formula & space group & system & theory & result \\
\hline
Ni5InSn2 intermetallic & R3m & at 2 GPa & r²SCAN & cell volume per atom 14.8 A^3/atom \\
CuMoSe4 (copper molybdenum selenide) & P-1 & - & HSE & near-Fermi-level density of states (DOS, window half-width ≈ 0.4 eV) 0.381 states/eV per atom \\
Ba2HgBi2 intermetallic & Ibam & - & SevenNet-l3i5 (machine-learned potential) & cell volume per atom 41.1 A^3/atom \\
RhNi3Al4 & P4/mmm & - & AM05 & cell volume per atom 12.2 A^3/atom \\